DFT results

* orthorhombic SnAg3, (100)-oriented surface, t_film = 7.2 Å: DFT (PBE) DOS near E_F (about ±0.2 eV) 0.304 states/eV per atom
* nickel monoaluminide, film with its surfaces parallel to the (110) planes, approx. thickness 10 Å, In instead of the outermost Al: DFT (PBEsol) DOS near E_F (about ±0.2 eV) 0.510 states/eV per atom
* CSi3 (P3m1): optB88-vdW DOS near E_F (about ±0.2 eV) 0.176 states/eV per atom, mean Fermi speed 4.512 10⁵ m/s
* CaInAl2As (P3m1): DFT (PBE) DOS near E_F (about ±0.2 eV) 0.393 states/eV per atom
* ordered Sc0.5In0.5N, film with its surfaces parallel to the (110) planes, slab thickness ca. 9 Å, Miller indices {100} in the underlying cubic lattice, Ga substitution at the outermost Sc positions: vdW-DF2 DOS near E_F (about ±0.2 eV) 0.096 states/eV per atom
* B19 PtTi, (100)-oriented surface, t_film = 13.7 Å: DFT-LDA DOS near E_F (about ±0.2 eV) 1.019 states/eV per atom
* beryllium iron nickel silicide BeFeNiSi (F-43m): DFT (PBE) DOS near E_F (about ±0.2 eV) 0.493 states/eV per atom, mean Fermi speed 2.912 10⁵ m/s
* CoNi2, (0001) film, about 12 Å thick ({111} on the underlying cubic axes), with Cu for the outermost Ni: DFT-LDA DOS near E_F (about ±0.2 eV) 1.059 states/eV per atom, spin polarisation near the Fermi level -64.14 %, largest local magnetic moment (spin contribution) 1.542 Bohr magnetons